Calculated properties

α-quartz O2Si, Sb_{Si}, charge 0, spin 1/2, about C1 symmetry, nucleus: O with 2 Si at 1.62 to 1.63 Å, 3.32 Å from the atom with the most spin; PBEsol on HSE06 geometries; ¹⁷O isotropic hyperfine coupling constant -10.5 MHz; anisotropic part b of the ¹⁷O hyperfine interaction (A∥ = a_iso + 2b) -1.50 MHz; ¹⁷O CQ -5.03 MHz; spin-up minus spin-down electron count in the atom's Voronoi cell 0.021 electrons